PBEsol on HSE06 geometries predicts that a sulfur atom occupying a nitrogen lattice site adjacent to an oxygen atom occupying a nitrogen lattice site in BN (No. 216) (charge +1, spin 1/2, about Cs symmetry, nucleus: B with 2 N at 1.47 Å and 1 S at 1.70 Å, with the most spin) (remark: this charge is never the stable one) has an isotropic component of the boron-11 hyperfine interaction of 35.7 MHz, a b(¹¹B) (A∥ = a + 2b) of 30.7 MHz, a ¹¹B quadrupolar coupling constant C$_Q$ of -1.11 MHz and a net unpaired spin inside the atomic Voronoi polyhedron of 0.357 electrons.